Calculated properties

Q: What does r2SCAN give for orthorhombic AlPdY in No. 62?
A: The a is 6.942 Å, the lattice parameter b is 4.447 Å and the unit cell dimension c is 7.702 Å.

Q: What does PBEsol give for the (11-20) surface of TiTa2WN4 in P3m1 (4.3 Å film)?
A: The work function is 4.2 eV.

Task: estimate the PBEsol result for copper on the lead site (Cu_Pb) in trigonal Ga3Pb3Ge2SbO14 in No. 150 (1 out of 6).
Answer: calculated largest gap near EF 2.043 eV and calculated E_gap (HOMO-LUMO) 0.674 eV

Q: What does BEEF-vdW give for a neutral Cu interstitial in RbSbO2 in C2/c (32-atom cell)?
A: The cell spin magnetic moment is 1 μB and the largest local magnetic moment (spin contribution) is 0.125 μB.

Task: estimate the HSE06 result for the (11-20) surface of BeZn2Te3 in P3m1 (4.2 Å film).
Answer: calculated direct gap Eg,dir 3.381 eV

Q: What does HSE12s give for a (010)-oriented surface of monoclinic In2Ni2Ca in No. 12 (thickness t = 11.9 Å)?
A: The calculated VBM–CBM gap is 0.0 eV.

Q: What does HISS give for niobium on the tantalum site (Nb_Ta) in hexagonal VWTa2S8 in No. 187 (1 out of 6) (remark: doubtful)?
A: The cell spin magnetic moment is 8.973 μB.

Task: estimate the HSE06 result for trigonal Ga4NP2Sb in No. 156 (remark: doubtful: it includes the strain energy of another functional's geometry).
Answer: formation energy per atom -0.1 eV per atom

Task: estimate the r2SCAN+D3(BJ) result for trigonal Ga3In3S2Se4 in No. 156.
Answer: a 3.823 Å and unit cell dimension c 24.54 Å

Task: estimate the v2-sregTM result for Ru5Pt3Al8 in Pm-3m (remark: doubtful).
Answer: density of states N(E) averaged over approximately EF ± 0.4 eV 0.235 states/eV per atom

Task: estimate the PBEsol result for Pb3Hg3SeTeS4 in Cm.
Answer: energy of mixing ΔE_mix (reference states: Pb3Hg3SeTe5 and Pb3Hg3SeS5, both in space group Cm) 24.46 meV atom⁻¹

Task: estimate the WC result for germanium on the boron site (Ge_B) in orthorhombic Al2InBP4 in No. 38 (1 out of 4) (remark: doubtful: it includes the strain energy of another functional's geometry).
Answer: substitutional energy -0.9 eV

Task: estimate the r2SCAN+rVV10+SOC result for Mo4S2Te5Se in Pm.
Answer: formation energy per atom -0.5 eV per atom

Task: estimate the r2SCAN+rVV10 result for monoclinic H2CuSe2O6 in No. 14 (remark: not the ground state).
Answer: largest local magnetic moment (spin contribution) 0.704 μB

Task: estimate the HISS result for a (100)-oriented surface of tetragonal In4RbI5 in No. 87 (thickness t = 10.9 Å).
Answer: calculated direct gap Eg,dir 2.926 eV

Q: What does r2SCAN+D3(BJ) give for hexagonal ordered InSe0.5S0.5 in No. 186?
A: The a is 3.948 Å and the unit cell dimension c is 33.17 Å.

Q: What does M06-SX give for orthorhombic Al3BP3As in No. 25?
A: The calculated largest gap near EF is 1.406 eV and the calculated E_gap (HOMO-LUMO) is 1.406 eV.

Q: What does PBEsol give for monoclinic Al2GaIn3As5P in No. 8?
A: The electron effective mass is 0.04 mₑ.

Task: estimate the LDA result for fcc Au.
Answer: density of states N(E) averaged over approximately EF ± 0.4 eV 0.248 states/eV per atom

Task: estimate the HSE06 result for Nb substituting for Mo in VMoSb4 in Cm (1 in 6).
Answer: substitutional energy -1.0 eV

Q: What does r2SCAN give for a (10-10)-oriented surface of hexagonal Na2K in No. 194 (thickness t = 6.3 Å)?
A: The mean distance to the closest neighbouring atom is 3.897 Å, the separation of the film's two opposite outermost atomic planes is 4.346 Å and the shortest nearest-neighbor distance is 3.654 Å.

Task: estimate the PET-OMat-S (machine-learned potential) result for mercury on the zinc site (Hg_Zn) in ilmenite-type TiZnO3 in No. 148 (1 out of 8).
Answer: substitutional energy 3.0 eV

Task: estimate the r2SCAN result for the (100) surface of GdAlO3 perovskite in Pnma (8.0 Å film).
Answer: CBM depth below vacuum 2.6 eV

Task: estimate the GFN1-xTB (tight binding) result for monoclinic Al2Ga2PSbAs2 in No. 6.
Answer: Hill shear modulus 28.25 GPa, Hill Young's modulus EH 73.92 GPa, frequency of the highest optical mode at Γ in the computed cell 392.6 cm-1, Hill-averaged Poisson ratio 0.308, calculated Vickers hardness (empirical relation) 4.266 GPa and longitudinal wave velocity of the polycrystalline aggregate 4.821 km s⁻¹

Q: What does r2SCAN give for tetragonal AlTa4Si in No. 97?
A: The density of states N(E) averaged over approximately EF ± 0.2 eV is 0.574 states/eV per atom.

Task: estimate the r2SCAN result for hexagonal Pd6YSb4 in No. 187.
Answer: a 7.708 Å and unit cell dimension c 4.157 Å

Task: estimate the PET-OMat-S (machine-learned potential) result for germanium on the gallium site (Ge_Ga) (site 6 of 7) in rhombohedral Ga7P6As in No. 160 (1 out of 21).
Answer: substitutional energy 1.2 eV

Q: What does LDA give for a neutral Te vacancy (site 2 of 2) in WMoS2SeTe in P3m1 (36-atom cell, from the pure elements) (remark: doubtful: it includes the strain energy of another functional's geometry)?
A: The ΔEf is 1.8 eV.

Q: What does r2SCAN+rVV10 give for rhombohedral VBaF6 in No. 166 (remark: doubtful)?
A: The electron effective mass is 7.73 mₑ.

Q: What does r2SCAN give for a neutral Ag-on-Mg antisite (site 2 of 3) in Mg5LaAg4 in P4/mmm (40-atom cell)?
A: The density of states N(E) averaged over approximately EF ± 0.4 eV is 0.404 states/eV per atom.

Q: What does HISS give for orthorhombic Au2Ir6TaY7 in No. 44 (far configuration)?
A: The density of states N(E) averaged over approximately EF ± 0.4 eV is 0.420 states/eV per atom.

Task: estimate the HSE06 result for Ni substituting for Ge in hexagonal GeSb4Te7 in P-3m1 (1 in 4).
Answer: calculated largest gap near EF 0.588 eV, calculated E_gap (HOMO-LUMO) 0.588 eV, cell spin magnetic moment 2 μB and largest local magnetic moment (spin contribution) 1.389 μB
As measured, GeSb4Te7 (amorphous) has an optical gap of 0.5 eV (film, optical transmission).